Calculated properties

Ta2Hg3O2F8 in P1, gap: HSE06, wavelength: 589, thickness: 500
functional: r2SCAN with spin-orbit coupling, by independent particles and with the shift to HSE06's gap
spread in the absorption edge across light polarizations with SOC: 1.71 eV
absorption coefficient at 589 nm with SOC: 0.00 per μm
maximum theoretical photovoltaic efficiency of a 500 nm thick absorber layer including spin-orbit coupling: 16.9 %
high-frequency dielectric constant in the independent-particle approximation with spin-orbit coupling: 4.51